Simulation summary

## triclinic V4O5F7 (P1)
Boltzmann equation in r²SCAN+U results
relative contribution of phonon coherences to the lattice thermal conductivity at 300 K (BTE, r2SCAN+U): 9.92 %
mean relative phonon linewidth at 300 K (BTE, r2SCAN+U): 1.98 %

## triclinic Cu5Na2Si4O14 (P-1)
Boltzmann equation in r²SCAN+U results
relative contribution of phonon coherences to the lattice thermal conductivity at 300 K (BTE, r2SCAN+U): 9.72 %
mean relative phonon linewidth at 300 K (BTE, r2SCAN+U): 1.98 %

## monoclinic Cu2Sr4O7 (P2_1/c)
Boltzmann equation in r²SCAN+U results
relative contribution of phonon coherences to the lattice thermal conductivity at 300 K (BTE, r2SCAN+U): 10.40 %
ratio of maximum to minimum directional lattice thermal conductivity at 300 K from the Boltzmann transport equation with r2SCAN+U: 1.34
lattice thermal conductivity along the least conductive direction at 300 K (BTE, r2SCAN+U): 3.31 W/(m K)
mean relative phonon linewidth at 300 K (BTE, r2SCAN+U): 2.88 %
average lattice thermal conductivity at 300 K from the Boltzmann transport equation with r2SCAN+U: 3.77 W/(m K)

## Cu5V2O10 (P21/c)
Boltzmann equation in r²SCAN+U results
relative contribution of phonon coherences to the lattice thermal conductivity at 300 K (BTE, r2SCAN+U): 48.65 %
mode-averaged phonon linewidth normalized by frequency at 300 K in r2SCAN with a Hubbard U correction: 3.8 %

## rhombohedral TiGeO3 (R-3)
Boltzmann equation in r²SCAN+U+rVV10 results
relative contribution of phonon coherences to the lattice thermal conductivity at 300 K (BTE, r2SCAN+U): 3.32 %
mean relative phonon linewidth at 300 K (BTE, r2SCAN+U): 3.27 %
average lattice thermal conductivity at 300 K (dispersion-corrected r2SCAN+U): 11.9 W/(m K)

## cubic Mn2Y2O7 (Fd-3m)
Boltzmann equation in r²SCAN+U results
relative contribution of phonon coherences to the lattice thermal conductivity at 300 K (BTE, r2SCAN+U): 11.00 %
mean relative phonon linewidth at 300 K (BTE, r2SCAN+U): 2.40 %

## orthorhombic Cu2RaO3 (Cmmm)
Boltzmann equation in r²SCAN+U results
relative contribution of phonon coherences to the lattice thermal conductivity at 300 K (BTE, r2SCAN+U): 3.61 %
mode-averaged phonon linewidth normalized by frequency at 300 K in r2SCAN with a Hubbard U correction: 2.7 %

## Cu11V6O26 (P-1)
Boltzmann equation in r²SCAN+U results
relative contribution of phonon coherences to the lattice thermal conductivity at 300 K (BTE, r2SCAN+U): 30.56 %
mean relative phonon linewidth at 300 K (BTE, r2SCAN+U): 3.39 %

## monoclinic V2CoMgBa2F14 (C2/c)
Boltzmann equation in r²SCAN+U results
relative contribution of phonon coherences to the lattice thermal conductivity at 300 K (BTE, r2SCAN+U): 57.88 %
mode-averaged phonon linewidth normalized by frequency at 300 K in r2SCAN with a Hubbard U correction: 6.9 %

## cubic Cu6GdO8I (Fm-3m)
Boltzmann equation in r²SCAN+U results
relative contribution of phonon coherences to the lattice thermal conductivity at 300 K (BTE, r2SCAN+U): 3.00 %
mean relative phonon linewidth at 300 K (BTE, r2SCAN+U): 1.10 %

## scheelite SrWO4 (I41/a)
Boltzmann equation in r²SCAN+U results
relative contribution of phonon coherences to the lattice thermal conductivity at 300 K (BTE, r2SCAN+U): 8.26 %
ratio of maximum to minimum directional lattice thermal conductivity at 300 K from the Boltzmann transport equation with r2SCAN+U: 1.05
lattice thermal conductivity along the least conductive direction at 300 K (BTE, r2SCAN+U): 3.00 W/(m K)
mean relative phonon linewidth at 300 K (BTE, r2SCAN+U): 2.25 %
average lattice thermal conductivity at 300 K from the Boltzmann transport equation with r2SCAN+U: 3.09 W/(m K)
measured: thermal conductivity 3 W/(m K) (single crystal, 298 K)

## triclinic Li5Ni2P3O12 (P-1)
Boltzmann equation in r²SCAN+U results
relative contribution of phonon coherences to the lattice thermal conductivity at 300 K (BTE, r2SCAN+U): 42.71 %
mean relative phonon linewidth at 300 K (BTE, r2SCAN+U): 5.33 %

## tetragonal NiZnGeO4 (P4_122)
Boltzmann equation in r²SCAN+U results
relative contribution of phonon coherences to the lattice thermal conductivity at 300 K (BTE, r2SCAN+U): 2.50 %
mean relative phonon linewidth at 300 K (BTE, r2SCAN+U): 1.13 %

## monoclinic Mn13Cu11O32 (C2/m)
Boltzmann equation in r²SCAN+U results
relative contribution of phonon coherences to the lattice thermal conductivity at 300 K (BTE, r2SCAN+U): 14.81 %
mean relative phonon linewidth at 300 K (BTE, r2SCAN+U): 2.09 %

## monoclinic CuAsO4 (C2/c)
Boltzmann equation in r²SCAN+U results
relative contribution of phonon coherences to the lattice thermal conductivity at 300 K (BTE, r2SCAN+U): 2.05 %
ratio of maximum to minimum directional lattice thermal conductivity at 300 K from the Boltzmann transport equation with r2SCAN+U: 2.62
lattice thermal conductivity along the least conductive direction at 300 K (BTE, r2SCAN+U): 6.90 W/(m K)
mode-averaged phonon linewidth normalized by frequency at 300 K in r2SCAN with a Hubbard U correction: 1.2 %
average κ_lat (r2SCAN+U, 300 K): 12.07 W/(m K)

## CoPtAsO6 (P-31c)
Boltzmann equation in r²SCAN+U results
relative contribution of phonon coherences to the lattice thermal conductivity at 300 K (BTE, r2SCAN+U): 1.59 %
mode-averaged phonon linewidth normalized by frequency at 300 K in r2SCAN with a Hubbard U correction: 0.9 %